| Crystal | System | Method | Remark | (+2/+1) charge transition level above the a-HfO₂ VBM [eV] |
|---|---|---|---|---|
| an O vacancy with 2 La in place of 2 Hf beside it near the interface of amorphous HfO2 on amorphous SiO2 | 2.7 Å into the amorphous HfO2 from interface 1 | DFT-r2SCAN | one site in one model; a metastable level in HSE06; the glass itself may hold the carrier; includes a wider rearrangement of the stack; involves a charge at which the stack's own anions bond to each other; the same calculation in HSE06 missed its lab check | 0.66 |
| an O vacancy near the interface of amorphous HfO2 on amorphous Al2O3 | 1.9 Å into the amorphous Al2O3 from interface 1, at a site bonded to 3 Al | DFT-r2SCAN | one site in one model; a metastable level in HSE06; not converged with the cell's size; a lower structure may be missing; the same calculation in HSE06 missed its lab check | 3.45 |